Simulation summary

A Bi_Nb center in orthorhombic NbPd2 intermetallic in Immm (1/9 substitution) was studied in optB86b-vdW, where its density of electronic states g(E) within roughly 0.4 eV on either side of the Fermi level equals 0.694 states/eV per atom.
Within mBEEF, a Co_Fe center (site 1 of 2) in hexagonal YbFe2 intermetallic in P63/mmc (x_Co = 12.5%) (remark: 4f moments left out) is found to have a density of electronic states g(E) within roughly 0.4 eV on either side of the Fermi level of 0.972 states/eV per atom, a spin polarization around the Fermi energy of -62.19 %, a total spin moment per cell of 17.23 μB and a maximum spin magnetic moment on a single atom of 2.440 μB.
Within r2SCAN+SOC, a B_N center in Ti2InN MAX phase (1/8 substitution) is found to have a density of electronic states g(E) within roughly 0.4 eV on either side of the Fermi level of 0.498 states/eV per atom.
Within r2SCAN, a Zr_W center in hexagonal VW2CN2 in P-6m2 (1/8 substitution) is found to have a density of electronic states g(E) within roughly 0.4 eV on either side of the Fermi level of 0.214 states/eV per atom.
Nb substituting for Hf in full-Heusler HfNi2Sn in Fm-3m (1 in 8) was studied in HSE06, where its density of electronic states g(E) within roughly 0.4 eV on either side of the Fermi level equals 0.304 states/eV per atom.
CoAl4 in I4/mmm was studied in r2SCAN, where its density of electronic states g(E) within roughly 0.4 eV on either side of the Fermi level equals 0.387 states/eV per atom.
trigonal tungsten molybdenum chromium nitride W3Mo3Cr2N8 in P3m1 was studied in PBEsol, where its density of electronic states g(E) within roughly 0.4 eV on either side of the Fermi level equals 0.507 states/eV per atom.
Within PBEsol, a neutral Te_Co center in orthorhombic scandium cobalt telluride Sc5Co2Te in Fmmm (32-atom host supercell) is found to have a density of electronic states g(E) within roughly 0.4 eV on either side of the Fermi level of 0.961 states/eV per atom.
A Cd_In center (next to 3 Bi, 6 In and 3 Sn) in monoclinic In3SnBi intermetallic in C2/m (1/18 substitution) was studied in r2SCAN (remark: doubtful), where its density of electronic states g(E) within roughly 0.4 eV on either side of the Fermi level equals 0.430 states/eV per atom.
Within optB88-vdW, hexagonal Ni2Cu7 intermetallic in P-62m is found to have a density of electronic states g(E) within roughly 0.4 eV on either side of the Fermi level of 0.664 states/eV per atom.
tetragonal Y2CuZnAs2O2 in P-4m2 was studied in r2SCAN+SOC, where its density of electronic states g(E) within roughly 0.4 eV on either side of the Fermi level equals 0.200 states/eV per atom.
A N_S center (site 2 of 5) in triclinic Hf2TaS5Te in P1 (1/20 substitution) was studied in r2SCAN+rVV10 (remark: doubtful: the cells may differ in a second way, such as a distortion that only some of them made, so their differences needn't come from the stated change), where its density of electronic states g(E) within roughly 0.4 eV on either side of the Fermi level equals 0.195 states/eV per atom.
An In_Ag center (site 6 of 6) in trigonal Ag2Cu intermetallic in P3m1 (1/24 substitution) was studied in GAM, where its density of electronic states g(E) within roughly 0.4 eV on either side of the Fermi level equals 0.292 states/eV per atom.
Within HISS, a Ga_B center in tetragonal ZrCo2BSi in I4mm (1/5 substitution) is found to have a density of electronic states g(E) within roughly 0.4 eV on either side of the Fermi level of 0.253 states/eV per atom.
tetragonal Mg12InSn3 intermetallic in P4/mmm was studied in r2SCAN, where its density of electronic states g(E) within roughly 0.4 eV on either side of the Fermi level equals 0.322 states/eV per atom.
tetragonal NbRu2Pt intermetallic in P4/mmm was studied in r2SCAN+SOC, where its density of electronic states g(E) within roughly 0.4 eV on either side of the Fermi level equals 0.723 states/eV per atom.
Within WC, P substituting for N (site 4 of 6) in TiTa3W2N6 in P3m1 (16.7% P) is found to have a density of electronic states g(E) within roughly 0.4 eV on either side of the Fermi level of 0.393 states/eV per atom, a total spin moment per cell of 0.000 μB and a maximum spin magnetic moment on a single atom of 0.000 μB.
Within HSE06, a Cd_Ag center in monoclinic Au3Ag2Sn2 intermetallic in C2/m (1/8 substitution) is found to have a density of electronic states g(E) within roughly 0.4 eV on either side of the Fermi level of 0.262 states/eV per atom.
Within HSE06, orthorhombic Ti2AgCuAl2 intermetallic in Amm2 is found to have a density of electronic states g(E) within roughly 0.4 eV on either side of the Fermi level of 0.364 states/eV per atom, a spin polarization around the Fermi energy of -0.33 % and a maximum spin magnetic moment on a single atom of 1.334 μB.
Within HISS, monoclinic palladium selenide Pd3Se4 in C2/m is found to have a density of electronic states g(E) within roughly 0.4 eV on either side of the Fermi level of 0.324 states/eV per atom.
Within r2SCAN, Cu5NiSn2 in Pmm2 is found to have a density of electronic states g(E) within roughly 0.4 eV on either side of the Fermi level of 0.334 states/eV per atom and a Cu3Sn–Ni3Sn mixing energy (Pmmn endmembers as reference) of 1.236 meV/atom.
A neutral V_Ta center in monoclinic tantalum niobium titanium carbide TaNb4TiC3 in Cm (36-atom host supercell) was studied in r2SCAN, where its density of electronic states g(E) within roughly 0.4 eV on either side of the Fermi level equals 0.487 states/eV per atom.
Within HSE06, a neutral C_i center in orthorhombic manganese iron cobalt boride MnFe6CoB4 in Cmm2 (36-atom host supercell) is found to have a density of electronic states g(E) within roughly 0.4 eV on either side of the Fermi level of 0.271 states/eV per atom, a spin polarization around the Fermi energy of -22.68 %, a total spin moment per cell of 59.65 μB and a maximum spin magnetic moment on a single atom of 3.250 μB.
Within PBEsol, Ba2Cu4Zn5 in C2/m is found to have a density of electronic states g(E) within roughly 0.4 eV on either side of the Fermi level of 0.455 states/eV per atom, a polycrystalline shear modulus in the Voigt-Reuss-Hill approximation of 22.27 GPa, an aggregate Young's modulus Y (VRH) of 58.74 GPa, a Poisson's ratio from the Hill-averaged bulk and shear moduli of 0.319, a polycrystalline longitudinal sound velocity of 3.561 km/s and a transverse sound velocity vt of the polycrystalline aggregate of 1.837 km/s.